DFT results

LC-ωPBE gives a near-interface Ge dangling bond backed by three Ge, HfO2 on Ge(001) (0.7 Å into the Ge from interface 2, the lower (001) face of Ge against HfO2, total charge 0, reaction: among the atoms of Ge• + HCl, a step that breaks Ge-Ge, Hf-O and O-H and forms Ge-H and Hf-Cl) (remark: one path at one site in one model; an end point may not be fully relaxed; the path dips below its end; the products have a lower arrangement; not checked against measurements) a final-state energy relative to the isolated neutral dangling bond and gas-phase HCl of 0.62 eV.